β-Li3TaO4 | the study of doping limits (r²SCAN, against HSE06's band edges) | CBM energy minus n-type Fermi-level pinning energy 0.68 eV | p-type pinning energy relative to the VBM 1.72 eV
Mg3TeSe2 [Cc, monoclinic] | the study of doping limits (r²SCAN, against HSE06's band edges) | CBM energy minus n-type Fermi-level pinning energy -0.54 eV | p-type pinning energy relative to the VBM 0.39 eV | larger of the n-type and p-type doping limits 0.39 eV
Ga4TiO8 [C2/m, monoclinic] | the study of doping limits (r²SCAN, against HSE06's band edges) | CBM energy minus n-type Fermi-level pinning energy 0.25 eV | p-type pinning energy relative to the VBM 2.15 eV
delafossite AgScO2 [R-3m] | the study of doping limits (r²SCAN, against HSE06's band edges) | CBM energy minus n-type Fermi-level pinning energy 1.15 eV
AgSbSe2 [Pnma, orthorhombic] | the study of doping limits (r²SCAN+rVV10, against HSE06's band edges) | CBM energy minus n-type Fermi-level pinning energy 0.56 eV | p-type pinning energy relative to the VBM 0.31 eV
Hg2CdTe2S [Cmc21, orthorhombic] | the study of doping limits (r²SCAN+rVV10, against HSE06's band edges) | CBM energy minus n-type Fermi-level pinning energy -0.51 eV | p-type pinning energy relative to the VBM -0.07 eV | minimum of the electron and hole doping limits -0.51 eV
TiTaSbO6 [P-1, triclinic] | the study of doping limits (r²SCAN, against HSE06's band edges) | CBM energy minus n-type Fermi-level pinning energy 1.04 eV | p-type pinning energy relative to the VBM 2.06 eV
chalcopyrite BeGeAs2 | the study of doping limits (r²SCAN+rVV10, against HSE06's band edges) | CBM energy minus n-type Fermi-level pinning energy 0.13 eV | p-type pinning energy relative to the VBM -0.47 eV
TiSn4O10 [P-1, triclinic] | the study of doping limits (r²SCAN, against HSE06's band edges) | CBM energy minus n-type Fermi-level pinning energy -0.738 eV
KErTe2 [R-3m, rhombohedral] | the study of doping limits (r²SCAN+rVV10, against HSE06's band edges) | CBM energy minus n-type Fermi-level pinning energy -0.749 eV | p-type pinning energy relative to the VBM -0.49 eV
Mg4GeS6 [Cc] | the study of doping limits (r²SCAN, against HSE06's band edges) | CBM energy minus n-type Fermi-level pinning energy 0.55 eV
Mg2CdS3 [Fdd2] | the study of doping limits (r²SCAN, against HSE06's band edges) | CBM energy minus n-type Fermi-level pinning energy -0.23 eV | p-type pinning energy relative to the VBM 0.40 eV
InAlSb2 [P-4m2, tetragonal] | the study of doping limits (r²SCAN+rVV10, against HSE06's band edges) | CBM energy minus n-type Fermi-level pinning energy -0.08 eV | p-type pinning energy relative to the VBM -0.55 eV
CuSn12Si16P3 [P1, triclinic] | the study of doping limits (r²SCAN, against HSE06's band edges) | CBM energy minus n-type Fermi-level pinning energy 0.78 eV | p-type pinning energy relative to the VBM 0.15 eV
MgZn2O3 [Cmc21, orthorhombic] | the study of doping limits (r²SCAN, against HSE06's band edges) | CBM energy minus n-type Fermi-level pinning energy -1.27 eV | p-type pinning energy relative to the VBM 0.14 eV
Tl2ZrTe3 [P21/m, monoclinic] | the study of doping limits (r²SCAN+rVV10, against HSE06's band edges) | CBM energy minus n-type Fermi-level pinning energy -0.26 eV | p-type pinning energy relative to the VBM -0.90 eV
Cu2HgGeTe2S2 [Fmm2, orthorhombic] | the study of doping limits (r²SCAN, against HSE06's band edges) | CBM energy minus n-type Fermi-level pinning energy 0.071 eV | p-type pinning energy relative to the VBM -0.11 eV
HgGaSbTe [R3m, rhombohedral] | the study of doping limits (r²SCAN+rVV10, against HSE06's band edges) | CBM energy minus n-type Fermi-level pinning energy -0.34 eV | p-type pinning energy relative to the VBM 0.17 eV | larger of the n-type and p-type doping limits 0.17 eV
AgZn3InS5 [P1, triclinic] | the study of doping limits (r²SCAN+rVV10, against HSE06's band edges) | CBM energy minus n-type Fermi-level pinning energy 0.89 eV | p-type pinning energy relative to the VBM 0.75 eV | larger of the n-type and p-type doping limits 0.89 eV
Zn4Se3S [R3m, rhombohedral] | the study of doping limits (r²SCAN, against HSE06's band edges) | CBM energy minus n-type Fermi-level pinning energy -0.095 eV | p-type pinning energy relative to the VBM -0.52 eV
Mg2HgZnSe4 [I-42m, tetragonal] | the study of doping limits (r²SCAN, against HSE06's band edges) | CBM energy minus n-type Fermi-level pinning energy -0.14 eV | p-type pinning energy relative to the VBM 0.21 eV
HgCd2Te3 [Cc, monoclinic] | the study of doping limits (r²SCAN+rVV10, against HSE06's band edges) | CBM energy minus n-type Fermi-level pinning energy -0.16 eV | p-type pinning energy relative to the VBM -0.24 eV | minimum of the electron and hole doping limits -0.24 eV
K2AuP [Cmcm] | the study of doping limits (r²SCAN+rVV10, against HSE06's band edges) | CBM energy minus n-type Fermi-level pinning energy -0.448 eV | p-type pinning energy relative to the VBM -0.58 eV
CuIn2AsS2 [I-4m2, tetragonal] | the study of doping limits (r²SCAN+rVV10, against HSE06's band edges) | CBM energy minus n-type Fermi-level pinning energy -0.54 eV | p-type pinning energy relative to the VBM 0.28 eV